DFT results

Task: estimate the r²SCAN result for MnPtO₃ (Imm2).
Answer: formation energy -1.1 eV per atom

Task: estimate the r2SCANh result for ZnGa₂GeN₄ (I4̄).
Answer: formation energy -0.5 eV per atom

Q: What does r2SCAN+rVV10 give for Rb₃Sb₇ (R3)?
A: The formation energy is -0.3 eV per atom.

Task: estimate the r²SCAN result for Na₂LiSn (R3̄m).
Answer: formation energy -0.2 eV per atom

Task: estimate the r2SCAN+rVV10 result for HfCS (P3̄m1).
Answer: formation energy -0.7 eV per atom

Q: What does r2SCAN0 give for anhydrite (CaSO₄) (Cmcm)?
A: The formation energy is -2.4 eV per atom.
Measurements on CaSO4 (Cmcm) find a formation enthalpy of -1432.7 kJ/mol (298 K).

Q: What does r2SCAN+rVV10 give for KTiS₂ (R3̄m)?
A: The formation energy is -1.6 eV per atom.

Task: estimate the r2SCAN+rVV10 result for CsNaTe (P4/nmm).
Answer: formation energy -1.2 eV per atom

Task: estimate the r²SCAN result for AuGaTe₂ (I4̄2d).
Answer: formation energy -0.3 eV per atom

Task: estimate the GGA-PBE result for MnFeIr₂ (P4/mmm).
Answer: formation energy -0.2 eV per atom

Q: What does r²SCAN give for Pa₂O (I4₁/amd)?
A: The formation energy is -1.7 eV per atom.

Task: estimate the r²SCAN result for Au₃In₂Sn₄ (P3m1).
Answer: formation energy -0.1 eV per atom